[PBEsol] Ge2N2O (Imm2), (100) biaxial strain, ε = -1%: a-axis lattice constant = 3.074 Å, lattice parameter b = 9.139 Å, c = 4.830 Å, ρ = 4.632 g cm⁻³, mean nearest-neighbour distance = 1.791 Å, shortest bond length from O to its first coordination sphere = 1.765 Å
[rev-vdW-DF2] carbon dioxide-I, uniaxial strain ε = +1.5% along [110]: computed VBM–CBM gap = 6.60 eV
[PBEsol] Ga2AlAs2P (Imm2) (remark: without LO-TO splitting): highest phonon wavenumber at q = 0 (without LO–TO splitting) = 417 cm-1
[PBEsol+DMFT] Fe3Ge (Fm-3m), (110) biaxial strain, ε = +2%: largest persistent d-electron local moment in the paramagnet = 2.359 Bohr magnetons, largest instantaneous d-shell magnetic moment = 2.615 Bohr magnetons
[PBEsol0] Mg4La4N4SO3 (Cm), (001) biaxial strain, ε = +3%: computed lowest direct bandgap = 2.624 eV
[PBEsol] Y2SeH4 (R-3m): ρ = 5.116 g cm⁻³, mean nearest-neighbour distance = 2.278 Å, a-axis lattice constant = 3.721 Å, c = 21.18 Å, mean distance between the yttrium site and the 7 closest atoms = 2.246 Å
[BLYP] ZrCo7 (P-6m2), using the TiCo7 cell parameters: N(E) within ~0.2 eV of E_F = 1.226 states/eV per atom, spin polarization ratio near the Fermi energy = -35.73 %, largest on-site spin moment = 1.315 Bohr magnetons
[WC] Au2CdGeS4 (Pmn21), (100) biaxial strain, ε = -0.8%: computed VBM–CBM gap = 1.06 eV